Calculated properties

gaseous VO(OiPr)3, name: triisopropoxooxovanadium / binary-encounter-Bethe (BEB) theory on G0W0 levels//ωB97X-D3(BJ) (remark: not checked against measurements) / total electron ionization cross section at 70 eV: 36.4 Å² / total electron ionization cross section at 100 eV: 36.1 Å² / total electron ionization cross section at 200 eV: 29.4 Å² / total electron ionization cross section at 500 eV: 17.7 Å² / total electron ionization cross section at 1000 eV: 10.8 Å²
gas-phase dissociative electron attachment e⁻ + Sc(NEtMe)2(OH) → Sc(NEtMe)2⁻ + OH / B2GP-PLYP-D3(BJ)//ωB97X-D3(BJ) (remark: not checked against measurements) / 0 K thermochemical limit for the reaction: 5.03 eV
a-InGaZnO$_{4}$ with 6.9 surface OH sites per nm², band of the bend of OH bonded to two Zn (the lower in wavenumber of 2 such; one mode per cell) at the reacting site before the step O-H* + O-ZnEt* → (O)2Zn* + C2H6 (earlier: ZnEt2 binds at O-H and loses Et as C2H6), 1.2 nm² cell / r2SCAN+rVV10 (remark: such values missed their lab check in r2SCAN+rVV10; one small patch, and a learned potential made the glass; less sure, as it couples to atoms that were held) / ω$_{harm}$: 667 1/cm / harmonic band position after H → D exchange: 490 1/cm
beta-carborundum, $\mathrm{Mg_{C}}$, neutral, Mg relaxed off the site, like an interstitial beside a vacancy, 1e20 defects/cm³ / PBEsol (partly with r2SCAN force constants) + T-matrix and Boltzmann transport (remark: the same calculation in r2SCAN missed its lab check; may not be converged in the phonon mesh; from a small supercell, whose images affect the defect strongly) / lattice thermal conductivity at 300 K with defect scattering from the mass difference only: 431 W/mK / LTC at 300 K with the defect modelled solely by changes in interatomic force constants: 150 W/mK
single Au adatom on 1.5%-biaxially-tensile-strained graphene / transition-state theory on r2SCAN+rVV10 (remark: this method missed its lab check on barriers; only a scale, as the barrier is under 3 kT) / surface-diffusion hop rate per path, lowest-barrier direction, 25 °C: 1.9e+11 s⁻¹ / surface-diffusion hop rate per path, lowest-barrier direction, 100 °C: 2.4e+11 s⁻¹ / surface-diffusion hop rate per path, lowest-barrier direction, 250 °C: 3.1e+11 s⁻¹ / surface-diffusion hop rate per path, lowest-barrier direction, 400 °C: 3.6e+11 s⁻¹
hydroxylated m-HfO$_{2}$($\bar{1}$11) with terminal and bridging OH coverages of 2.3 and 2.3 nm⁻², C atom (bonded to O and S, and to O of the surface) of intact adsorbed COS, coverage 0.76 per nm² / r2SCAN+rVV10 (remark: at best metastable, as a reacted form is lower) / d(C–O): 1.25 angstrom / d(C–S): 1.68 angstrom / d(C–O_surf): 1.37 angstrom / perpendicular height above the outermost heavy atom of the adsorbate-free substrate: 0.2 angstrom
anatase titanium(IV) oxide in I4$_{1}$/amd, tetragonal, $\mathrm{Y_{Ti}}$-$\mathrm{Al_{Ti}}$ complex, charge -1, spin 1/2, about Cs symmetry, nucleus: Y with 6 O at 2.12 to 2.34 Å, part of the defect, 2.34 Å from the atom with the most spin / PBEsol on HSE06 geometries (remark: this charge is never the stable one; the isotropic part lacks core polarization) / ⁸⁹Y isotropic hyperfine coupling constant: 4.57 MHz / A$_{dip}$(⁸⁹Y) (A∥ = A$_{iso}$ + 2A_dip): -0.42 MHz
reactant complex of the gas-phase ligand exchange MoO2(acac)2 + AlCl3 → MoO2(acac)Cl + Al(acac)Cl2, singlet; acac: acetylacetonate / ωB97X-V / additional inter-reactant O–Al bond distance: 1.84 angstrom / Mayer bond order (MBO) of the additional O–Al bond linking the reactants: 0.67 / Hirshfeld group charge Q of the atoms originating from the first reactant: 0.39 e
cubic indium monophosphide in F$\bar{4}$3m, cubic, $\mathrm{Sn_{In}}$, in its lowest form at each charge / r2SCAN / trace of the relaxation volume tensor for q = +1, E$_{F}$ at the VBM: 1.9 Å³ / Ω$_{rel}$ for q = +1 with E$_{F}$ at the conduction-band minimum: 15.6 Å³ / dΔE_f/dε for (001) in-plane biaxial strain (positive in tension), q = +1, ε$_{F}$ = 0 at the VBM: -7 meV/% / strain derivative of the defect formation energy under uniaxial tension along [110], charge state +1, Fermi level at the VBM: -4 meV/%
reaction Ru(CH3)Cp(CO)2* + O* → Ru(cyclo[CCHCHCHCH])(CH3)(CO)2* + OH* on Ru(0001) / harmonic transition-state theory on rev-vdW-DF2 (remark: this method missed its lab check on barriers; a ligand is bound by another atom than usual; an adsorbate's ring lies on the surface, and has nearly left its metal) / base-10 logarithm of the per-site reverse rate constant in s⁻¹ at 300 °C and unit coverages: -4.7
clean m-ZrO$_{2}$($\bar{1}$11), Hf atom (in C4H12HfN2; bonded to 2 N, and to 3 O of the surface) of the adsorbed product of the step Hf(NMe2)3* → Hf(NMe2)2* + NMe2* (earlier: Hf(NMe2)4 dissociates at its bond to NMe2), coverage 0.75 per nm² / r2SCAN+rVV10 (remark: the product may have lower forms) / min. Hf-N bond distance: 2.11 angstrom / longest Hf–N bond length: 2.20 angstrom / shortest adsorbate–surface Hf–O distance: 1.99 angstrom / Hf-O bond length to surface (max): 2.17 angstrom / perpendicular height above the outermost heavy atom of the adsorbate-free substrate: 0.9 angstrom
HfO$_{2}$/SiO$_{2}$ (IL)/Si(001), Si atom (bonded to 1 H at 1.60 Å, 2 O at 1.67 to 1.75 Å and 2 Si at 2.32 to 2.38 Å; bonded to the added H; 0.5 Å into the Si from the Si/SiO2 interface at the channel's upper face) at interstitial H (charge -1; 0.9 Å into the Si from the Si/SiO2 interface at the channel's upper face) in a stack / HSE06 (remark: one small model of the interface) / ground-state intrinsic atomic orbital (IAO) charge on the silicon atom: 0.91 e
V_O–2H complex near the interface of a-Al$_{2}$O$_{3}$ on a-SiO$_{2}$, 2.6 Å into the amorphous Al2O3 from interface 1 / HSE06 (remark: one site in one model; a nearby site is lower; a lower state of another sort isn't counted; a lower structure may be missing; the passivant doesn't stay bonded at the defect; includes a wider rearrangement of the stack; not checked against measurements) / energy gained by binding 2 separate interstitial H atoms from 2.1 Å into a-Al$_{2}$O$_{3}$ (positive if bound), E$_{F}$ at the middle of the a-Al$_{2}$O$_{3}$ band gap: 1.85 eV
one Ni adatom at the triangular-microfaceted B step of the Ag(111) surface / RPBE (remark: the same calculation in r2SCAN+rVV10 missed its lab check on barriers) / E$_{a}$ for hopping on the upper terrace: 0.048 eV / activation energy for adatom hopping along the foot of the step: 0.281 eV / energy barrier for an adatom at the upper step edge to hop down to the lower terrace: 0.424 eV / saddle-point energy for hopping down the step relative to the terrace-diffusion saddle point: 0.348 eV / step-down diffusion barrier via atomic exchange, relative to the upper-edge site: 0.043 eV / Ehrlich–Schwöbel barrier via atomic exchange (saddle-point energy at the step minus that on the terrace): -0.032 eV
amorphous In-Ga-Zn oxide (In:Ga:Zn = 2:3:1), Ga atom (bonded to 4 O; 3.73 Å from the defect) at an O vacancy (charge 0; the missing O was bonded to 1 In and 2 Ga; nearest metals Ga at 1.5 Å, In at 1.9 Å, Ga at 2.4 Å, Ga at 3.3 Å and Ga at 3.7 Å) / HSE06 on r2SCAN geometries (remark: such values missed their lab check; a learned potential made the glass) / gallium-71 quadrupolar coupling C_Q: 16.9 MHz
OH⁻-mediated scission of the Si–Sb bond in Si(OH)$_{3}$–SbH$_{2}$ in water (Si:Sb cluster model), 3 further explicit waters, etchant at 1 mol/L, associative path / ωB97M-V/SMD//B3LYP-D4 (remark: this method missed its lab check; the change with temperature is unreliable) / ΔG‡ at 80 °C (maximum rise in G from the reactants or any prior minimum): 52.6 kJ mol⁻¹ / log10 of the Eyring rate constant per bond (s⁻¹) at 80 °C and 1 M etchant: 5.1
hydroxylated w-ZnO(0001) with a bridging OH coverage of 5.6 nm⁻², surface O atom (bonded to 2 Zn, and to Ga of the adsorbate; 0.2 Å above the adsorbate-free surface's top heavy atom) beside the adsorbed product of the step O-GaMe2* + H2O → O-GaMe(OH)* + CH4 (earlier: GaMe3 binds at O-H and loses Me as CH4), coverage 0.92 per nm² / r2SCAN ΔSCF on r2SCAN+rVV10 geometries (remark: its lab check passed, but had no case like this; the slab has an unscreened polarization field; the product may have lower forms) / core-hole screening contribution to the O 1s BE shift relative to the substrate signal: 0.21 eV
TiAl3 in I4/mmm, D022 structure, in shear on (001) along [010], other stresses relaxed / r2SCAN / separation of the titanium–aluminum neighbours most extended by the load when sheared to 0% strain: 2.869 angstrom / separation of the titanium–aluminum neighbours most extended by the load when sheared to 1.4% strain: 2.891 angstrom / separation of the titanium–aluminum neighbours most extended by the load when sheared to 3.5% strain: 2.925 angstrom / separation of the titanium–aluminum neighbours most extended by the load when sheared to 7% strain: 2.988 angstrom / separation of the titanium–aluminum neighbours most extended by the load when sheared to 10.5% strain: 3.057 angstrom / separation of the titanium–aluminum neighbours most extended by the load when sheared to 14% strain: 3.132 angstrom
monoclinic gallium sesquioxide, $\mathrm{V_{O}}$-$\mathrm{Li_{Ga}}$ complex, charge +1, spin 1/2, on the Ga site with 4 O at a mean 1.84 Å and the O site with 3 Ga at a mean 1.91 Å, about C1 symmetry, nucleus: O with 1 Li at 1.87 Å and 2 Ga at 1.89 to 2.03 Å, with the most spin / r2SCAN on HSE06 geometries (remark: in a test radical the isotropic part was over 25% off the all-electron value) / a$_{iso}$(¹⁷O): -97.9 MHz / anisotropic part b of the ¹⁷O hyperfine interaction (A∥ = a$_{iso}$ + 2b): -114 MHz
a-In-Ga-O (cation ratio In:Ga = 3:1), O atom (bonded to 3 In and 1 Ga; 3.55 Å from the defect) at an O vacancy (charge 0; the missing O was bonded to 3 In and 1 Ga; nearest metals Ga at 1.6 Å, In at 2.0 Å, In at 2.3 Å, In at 2.7 Å and Ga at 3.4 Å) / HSE06 on r2SCAN geometries (remark: such values missed their lab check; a learned potential made the glass; it may ionize in a larger cell) / electric quadrupole coupling constant C_Q of the O-17 nucleus: -3.25 MHz
ruthenium monosilicide in Pm$\bar{3}$m, cubic, vacancy-assisted Os migration, on Ru's site, paired with a vacancy of Ru / RPBE on r2SCAN geometries (remark: the same calculation in r2SCAN missed its lab check; sensitive to the numerical settings) / activation energy for diffusion with a frozen-in vacancy concentration: 4.15 eV
amorphous multicomponent oxide with In, Ga and Zn cations in a mole ratio of 10:1:1, O atom (bonded to 3 In and 1 Zn; 3.26 Å from the defect) at an O vacancy holding one H (charge -1; as H on metal; the missing O was bonded to 2 In and 1 Ga; nearest metals In at 1.6 Å, In at 2.1 Å, Ga at 2.4 Å, Zn at 3.6 Å and In at 3.9 Å) / LAK on r2SCAN geometries (remark: such values missed their lab check; a learned potential made the glass; it may ionize in a larger cell; metals trap two of the electrons, and in HSE06 such forms are almost never as stable as charge +1) / electric quadrupole coupling constant C_Q of the O-17 nucleus: 2.08 MHz
trigermanium tetranitride in P6$_{3}$/m, hexagonal, β-Si3N4-type structure, in tension along [0001], other stresses relaxed / RPBE / true stress σ at a tensile strain of 15%: 29.5 GPa / true stress σ at a tensile strain of 17.5%: 30.7 GPa / true stress σ at a tensile strain of 20%: 31.1 GPa / true stress σ at a tensile strain of 22.5%: 31.1 GPa / true stress σ at a tensile strain of 25%: 30.9 GPa / true stress σ at a tensile strain of 27.5%: 28.2 GPa
Sc- and H-doped o-Hf$_{0.5}$Zr$_{0.5}$O$_{2}$ (Pca2₁), Sc on 3.12% of cation sites and H on 1.56% of anion sites, stress-free, one quasi-random Zr16Hf15ScO63H cell / r2SCAN+rVV10 (remark: not checked against measurements) / Hill-averaged bulk modulus: 219 GPa / G$_{H}$: 113 GPa
vitreous LaAlO$_{3}$, one He atom, at one cell's bottleneck, in a ring of 1 Al, 3 La and 4 O atoms, centred 1.21 Å from the nearest atom of the undisturbed glass, closest contact He to O 2.15 Å, at the transition state / r2SCAN+rVV10 (remark: a learned potential made the glass; bonds of the glass change; the top is approximate, as no saddle converged) / harmonic vibrational frequency of the guest's highest mode with the glass atoms frozen: 660 1/cm / harmonic vibrational frequency of the guest's 2nd highest mode with the glass atoms frozen: 350 1/cm
nickel disilicide in Fm$\bar{3}$m, cubic, vacancy-assisted Li migration, on Si's site, paired with a vacancy of Si / RPBE on r2SCAN geometries (remark: not checked against measurements; an upper bound; activation energies built on it missed their lab check) / barrier to long-range 3D migration: 1.24 eV / energy of the highest solute–vacancy exchange transition state above the lowest-energy solute–vacancy pair: 0.60 eV
Si(CH$_{3}$)$_{2}$(OSiH$_{3}$)(CH$_{2}$CH$_{3}$) + H$_{2}$O → Si(OH)(CH$_{3}$)$_{2}$(CH$_{2}$CH$_{3}$) + SiH$_{3}$(OH) (in water), undissociated molecules at 1 mol/L in pure water, no explicit solvent / r2SCAN-D4/SMD//B3LYP-D4 (remark: checked against only a few measurements) / change in Gibbs energy on reaction at 25 °C: 7.6 kJ mol⁻¹
Ta$_{4}$N$_{5}$ in I4/m, tetragonal, $\mathrm{Os_{N}}$, the lowest of the inequivalent sites / r2SCAN / Os Bader charge: -0.87 e / local magnetic moment on Os: 0 μ_B / trace of the relaxation volume tensor: 8.2 Å³ / d$_{min}$(Os-N): 2.45 angstrom / d$_{min}$(Os-Ta): 2.50 angstrom
hydroxylated α-cristobalite SiO$_{2}$(101) (single silanols, 4.9 OH/nm²), band of the antisymmetric deformation of CH3 bonded to N (2 modes per cell) at the reacting site after the step O-HfCl3* + MeNH2 → O-HfCl2(NHMe)* + HCl (earlier: HfCl4 binds at O-H and loses Cl as HCl), 1.6 nm² cell / PBEsol (remark: not checked against measurements; another conformer than in r2SCAN+rVV10; the product may have lower forms; rough, from few k-points) / I$_{IR}$ per cell (in-plane, x + y): 17 km/mol
elementary step CHCHC* → CHC* + CH* on Ir(211) at an O precoverage of 5.5 nm⁻², 1.09 nm² cell / harmonic transition-state theory on rev-vdW-DF2 (remark: this method missed its lab check on clean surfaces' barriers) / decadic logarithm of the forward rate coefficient in s⁻¹ at 200 °C: -1.6 / decadic logarithm of the forward rate coefficient in s⁻¹ at 300 °C: 1.0 / decadic logarithm of the forward rate coefficient in s⁻¹ at 400 °C: 2.8 / base-10 logarithm of the per-site reverse rate constant in s⁻¹ at 300 °C and unit coverages: -2.5
Si(100)-(2×1), with one NH2 and one H on each dimer, and every NH2 on the same side of the row, reaction N-H* + SiH2Cl2 → N-SiH2Cl* + HCl (first ligand exchange), 1.18 nm² cell / ωB97M-V//r2SCAN+rVV10 (remark: r2SCAN+rVV10 missed its lab check on barriers; a barrierless path may exist; a lower path may exist; the saddle covers only part of the step) / transition-state energy relative to the adsorbed state: 0.32 eV
amorphous multicomponent oxide with In, Ga and Zn cations in a mole ratio of 1:1:4, O atom (bonded to 2 In and 2 Zn; 2.74 Å from the defect) at interstitial H (charge -1; as H on metal; nearest metals In at 1.8 Å, In at 2.1 Å, Zn at 2.2 Å, Zn at 2.4 Å and Zn at 3.2 Å) / r2SCAN (remark: such values missed their lab check; a learned potential made the glass; usually not the lowest form at this charge; the sign means little, as η is near 1) / electric quadrupole coupling constant C_Q of the O-17 nucleus: -1.38 MHz / EFG asymmetry parameter η: 1